Computed values

Task: estimate the HSE06 result for an O vacancy in amorphous In-Ga oxide (In:Ga = 1:1) (Fermi level at the conduction band minimum, against ½O2) (remark: a learned potential made the glass; not checked against measurements).
Answer: standard deviation over samples of the formation energy at the most stable site, charge +2 0.20 eV and standard deviation over samples of the formation energy at the most stable site, charge 0 0.21 eV

Task: estimate the r2SCAN result for the antiphase boundary with (110) as its boundary plane in RuSi (space group Pm-3m, cubic) (shift vector 1/2[1-11], laterally offset from the ideal fault structure) (remark: this method missed its lab check).
Answer: fault energy per unit area 262 mJ/m²

Task: estimate the r2SCAN result for an O vacancy with added N near the interface of amorphous Al2O3 on amorphous InGa3Zn2O8 (0.7 Å into the amorphous Al2O3 from interface 1) (remark: one site in one model; not checked against measurements).
Answer: binding energy E_b referenced to an isolated N atom, positive for a bound state, with the defect charge unchanged at 0 6.32 eV

Task: estimate the PBEsol result for F interstitial in a stack of amorphous HfO2 between two TiN(001) electrodes with 5.2 more O per nm² (embedded 2.3 Å in the electrode at interface 1, 8.6×10¹³ cm⁻²) (remark: one site in one model; the defect moves or rebonds away from this site; only metastable here; includes a wider rearrangement of the stack; not checked against measurements).
Answer: formation energy with E_F at the electrode Fermi level, relative to F2 molecules 0.99 eV

Q: What does DD-PBE0 give for a single N-for-O substitution in an amorphous oxide with cation composition In:Ga:Zn = 1:3:2 (on the oxygen site formerly bound to gallium at 1.85 Å, indium at 2.06 and 2.12 Å and zinc at 2.47 Å) (remark: a learned potential made the glass; not checked against measurements, and a related check on crystals missed; a single hole may be bound too weakly; one site in one model)?
A: The correlation energy U including structural relaxation is 0.83 eV.

Task: estimate the ωB97M(2)//PBE0-D3(BJ) result for the gas-phase reaction HfI4 + H2O → HfI3(OH) + HI (remark: not checked against measurements).
Answer: ΔrH(298 K) 2.7 kJ mol⁻¹

Task: estimate the HSE06 result for interstitial O in a-InGaZnO4 at a reduced density of 5.53 g/cm³ (site forming a peroxide in charge state 0, one O bonded to Zn (2.09 Å) and In (2.12 Å), the other to Zn (2.14 Å) and In (2.15 Å)) (remark: a learned potential made the glass; not checked against measurements, and a related check on crystals missed; one site in one model).
Answer: (2−/0) thermodynamic transition level above the valence band edge 1.11 eV

Task: estimate the HSE06 on r2SCAN geometries result for As on P's site at the Ga core of the Lomer edge dislocation in GaP (space group F-43m) (Burgers vector 1/2⟨110⟩, line along ⟨110⟩, glide plane (001), core structure: 5/7 ring, one defect per 15.4 Å of line) (remark: the same calculation in r2SCAN missed its lab check in Si; the crystal between the cell's cores is strongly sheared).
Answer: E_b to the dislocation (q = 0, E_b > 0 attractive) 0.40 eV

Task: estimate the RPBE//rev-vdW-DF2 result for the reaction Al(N(CH3)2)(CH3)2* → Al(N(CH3)2)(CH3)* + CH3* on Mo(111) (remark: the saddle has no imaginary mode on a rigid slab).
Answer: E_TS − E_IS, with the adsorbed reactant as initial state 0.50 eV and E_TS relative to the gas-phase reactant -1.51 eV

Task: estimate the HSE06 result for a regular Al-O bond near the interface of amorphous Al2O3 on β-Ga2O3(-201) (1.7 Å into the amorphous Al2O3 from interface 1, total charge 0, reaction: among the atoms of Al-O + H2, a step that breaks Al-O and forms Al-H) (remark: one path at one site in one model; an end point may not be fully relaxed; the path dips below its start; not checked against measurements).
Answer: initial-state energy relative to the isolated neutral site and gas-phase H2 2.39 eV

Q: What does PBEsol give for hexagonal close-packed Ti (remark: not checked against measurements; the lattice has imaginary phonons at 295 K in one or more functionals)?
A: The electron-phonon mass enhancement parameter λ is 0.608, the transport electron-phonon coupling constant λ_tr along a is 0.689, the transport EPC constant λ_tr (c axis) is 0.732 and the logarithmic average phonon frequency ω_log is 14.7 meV.
Measurements on Ti (P63/mmc) find an electron–phonon coupling constant of 0.38 (hcp).

Q: What does r2SCAN + SOC give for Au2Ba (space group P6/mmm, hexagonal) (relaxed using the r2SCAN functional)?
A: The ρ₀λ product along a (constant mean free path approximation) is 20.1 ×10⁻¹⁶ Ω m², the product of bulk resistivity and electron mean free path for current along c, with constant mean free path is 37.3 ×10⁻¹⁶ Ω m² and the resistivity-mean free path product ρλ in the constant-λ approximation (from the orientationally averaged conductivity) is 23.8 ×10⁻¹⁶ Ω m².

Q: What does transition-state theory on r2SCAN+rVV10 give for the reaction Mo(cht)(CO)3 → C10H7MoO3* + H* (by C-H scission; Mo(cht)(CO)3 = tricarbonyl(cycloheptatriene)molybdenum) at a full inhibitor layer of trimethoxy(propyl)silane (bound by Si(nPr)(OMe)3 → SiC5H13O2* + CH2O* + ½ H2; 2.0 per nm²), less one molecule per cell, on bare W(110) surface (supercell area 1.48 nm², p_gas = 10 Pa) (remark: not checked against measurements; assumes that the H is carried off; the reference layer relaxed to a lower form; with estimated vibrations)?
A: The log10 of net reaction events per site per second at 150 °C, disregarding competing reactions is -2.3, the log10 of net reaction events per site per second at 250 °C, disregarding competing reactions is 0.6 and the log10 of net reaction events per site per second at 350 °C, disregarding competing reactions is 2.6.

Task: estimate the r2SCAN+rVV10 result for W(NtBu)2(NMe2)2 adsorbed on dried amorphous SiO2, with strained, exposed Si and 1.4 free OH per nm² (coverage 0.34 per nm², intact) (remark: one small patch, and a learned potential made the glass; the surface is metastable, as it has a lower form).
Answer: deformation energy of the surface 2.85 eV, adsorbate deformation energy 1.79 eV, interaction term of the adsorption energy, with adsorbate and surface in their deformed geometries -7.86 eV and E_ads,nl (nonlocal dispersion part of the adsorption energy) -0.80 eV

Q: What does transition-state theory on ωB97M-V//r2SCAN+rVV10 give for 1-hexyne adsorbed on amorphous HfO2 with 6.7 OH per nm² (1.19 nm² cell, gas at 10 Pa) (remark: not checked against measurements; one patch of a glass that a learned potential made)?
A: The log10 of the equilibrium fractional coverage by the intact molecule at 250 °C, ignoring reactions is -3.6.

Q: What does rev-vdW-DF2 give for the reaction CCHCHC(C)O* → CHCHC* + CCO* on Rh(211) (remark: not checked against measurements)?
A: The reaction energy for separately adsorbed reactants and products is -0.04 eV.

Q: What does PBE0-D3(BJ)//ωB97X-D3(BJ) give for the gas-phase dissociation InHMeCl → InHMe + Cl (remark: not checked against measurements)?
A: The bond dissociation energy at 0 K is 4.22 eV.

Q: What does r2SCAN+rVV10 give for the reaction C2H3O2* + H2O → AcOH + OH* at a full inhibitor layer of acetic acid (bound by AcOH + OH* → C2H3O2* + H2O; 5.4 per nm²) on amorphous Al2O3 with 7.2 OH/nm² (surface cell area 1.11 nm²) (remark: one patch of a glass that a learned potential made; the slab has a lower form)?
A: The r(O–Al) for the bond formed, product structure is 1.74 angstrom.

Q: What does r2SCAN+rVV10//rev-vdW-DF2 give for CH3CCHC adsorbed on Co/Si-terminated CoSi2(110) (remark: the same calculation in rev-vdW-DF2 missed its lab check)?
A: The formation energy referenced to gas-phase CH4 and H2 is 4.62 eV.

Task: estimate the PBE0-D3(BJ) result for the gas-phase reaction PtCl2(PMe3)2 → PtCl2(PMe3) + PMe3 (remark: not checked against measurements).
Answer: BDE_298 213.6 kJ mol⁻¹ and ΔrS(298 K, 1 bar) 183 J/(mol K)

Task: estimate the PBE0-D3(BJ)//ωB97X-D3(BJ) result for gaseous GeF2Br (name: bromodifluorogermyl radical) (remark: not checked against measurements).
Answer: VIE 10.36 eV, adiabatic IP 9.22 eV, vertical electron affinity (VEA) 2.90 eV, adiabatic electron affinity 3.71 eV and vertical photodetachment energy of the anion 4.26 eV

Task: estimate the LAK on r2SCAN geometries result for a Zn atom (bonded to 4 O at 1.90 to 2.08 Å) in amorphous In-Ga-Zn-O (In:Ga:Zn = 1:3:6) (defect-free, melt-quenched sample 2) (remark: such values missed their lab check; a learned potential made the glass).
Answer: electric quadrupole interaction constant C_Q(⁶⁷Zn) 20.8 MHz

Q: What does vdW-DF2 give for hexafluoroacetylacetone (enol) adsorbed on bare Co(0001) (non-dissociative adsorption, θ = 0.68 nm⁻²) (remark: the same calculation in r2SCAN+rVV10 missed its lab check)?
A: The E_ad (negative values indicate attraction to the surface) is -0.38 eV.

Task: estimate the binary-encounter-Bethe (BEB) theory on Hartree-Fock orbitals with an ωB97M-V threshold result for gaseous WSCl (name: chlorosulfidotungsten) (remark: not checked against measurements; Hartree-Fock's electronic state may differ from DFT's).
Answer: total electron impact ionisation cross-section at 10 eV 0.106 Å², total electron impact ionisation cross-section at 12 eV 0.566 Å², total electron impact ionisation cross-section at 15 eV 2.34 Å², total electron impact ionisation cross-section at 20 eV 5.30 Å², total electron impact ionisation cross-section at 30 eV 8.77 Å² and total electron impact ionisation cross-section at 50 eV 11.2 Å²

Task: estimate the r2SCAN result for an In atom (bonded to 6 O at 2.06 to 2.32 Å) in amorphous In-Ga-Zn-O (In:Ga:Zn = 4:2:3) (defect-free, melt-quenched sample 3) (remark: such values missed their lab check, which had only other elements; a learned potential made the glass).
Answer: ¹¹⁵In NQCC (C_Q) -298 MHz and asymmetry parameter of the nuclear quadrupole interaction 0.48

Task: estimate the r2SCAN+rVV10 result for wurtzite AlN with Ca on 16.7% of the cation sites and Si on 16.7% of the cation sites ((0001) film at +1% biaxial strain, one quasi-random Al32Ca8Si8N48 cell).
Answer: volume/cation 22.53 Å3, unit-cell c/a ratio 1.570, mean wurtzite internal parameter u 0.3862 and half the trace of the in-plane stress tensor (tensile positive) 3.6 GPa

Task: estimate the r2SCAN+rVV10 result for a freestanding (111)-oriented Hf0.5Zr0.5O2 thin film 5 cation layers thick, cut from the ferroelectric orthorhombic Pca2_1 phase (alternating hafnium and zirconium planes, polar direction c, 1 by 2 cell of area 91 Å² in which the positive face gains 3 F⁻ and the negative face has 3 O replaced by F) (remark: not checked against measurements; includes the effect of the field from its faces' net charge).
Answer: area-normalized excess energy ΔE/2A (average of both faces, relative to the crystal and free HF and H2O at 0 K) 0.855 J m-2, energy with respect to the bulk monoclinic (P21/c) phase and isolated HF and H2O molecules at 0 K 281.0 meV per cation and reaction energy ΔE_r of the bare film with HF, releasing H2O, per pair of charges placed on the faces (negative if exothermic) -3.048 eV

Task: estimate the binary-encounter-Bethe (BEB) theory on Hartree-Fock orbitals with an ωB97M-V threshold result for gaseous SnMe2Br (name: bromodimethyltin) (remark: not checked against measurements).
Answer: total electron impact ionisation cross-section at 8 eV 0.0253 Å², total electron impact ionisation cross-section at 10 eV 0.373 Å², total electron impact ionisation cross-section at 12 eV 1.15 Å², total electron impact ionisation cross-section at 15 eV 3.06 Å², total electron impact ionisation cross-section at 20 eV 6.53 Å² and total electron impact ionisation cross-section at 30 eV 10.9 Å²

Q: What does r2SCAN give for an ordered alloy formed by replacing 1 out of every 4 In atoms with Ga in InP (space group F-43m, cubic) (In3GaP4 (P-43m), uncharged cell, pure shear stress on (111) along [11-2], other stresses zero)?
A: The true shear stress τ at γ = 21% is 4.27 GPa, the true shear stress τ at γ = 24.5% is 4.61 GPa, the true shear stress τ at γ = 28% is 4.90 GPa, the true shear stress τ at γ = 31.5% is 5.10 GPa, the true shear stress τ at γ = 35% is 5.22 GPa and the true shear stress τ at γ = 38.5% is 5.29 GPa.

Task: estimate the PBEsol result for the band of the bend of SiH bonded to Cl and two Ge (the higher in wavenumber of 2 such; one mode per cell) at the reacting site before the step Cl* + H* → HCl(g) (with both atoms from the first of two neighbouring top atoms that aren't dimerised (SiH-Cl and SiH-H); each site atom also has an outer H) on otherwise H-covered Ge(001)-2×1, with its top layer of Si (2.6 nm² surface cell) (remark: not checked against measurements; rough, from few k-points).
Answer: sum of the two in-plane components of the infrared intensity per cell 8.6 km/mol

Q: What does scalar-relativistic MP2 give for an isolated Mo⁰–Pd⁰ atom pair (collision: head-on, energy: CM frame, electronic state: lowest found) (remark: not checked against measurements; less sure, as one determinant describes the pair poorly)?
A: The distance of closest approach r_0 at E = 1 eV is 1.874 angstrom and the distance of closest approach r_0 at E = 3 eV is 1.782 angstrom.

Q: What does binary-encounter-Bethe (BEB) theory on Hartree-Fock orbitals with an ωB97M-V threshold give for gaseous MoF3Cl3 (name: trichlorotrifluoromolybdenum) (remark: not checked against measurements; Hartree-Fock's electronic state may differ from DFT's)?
A: The peak value of the total electron ionisation cross-section Q_ion is 14.1 Å² and the electron energy at the peak of the ionisation cross section is 90 eV.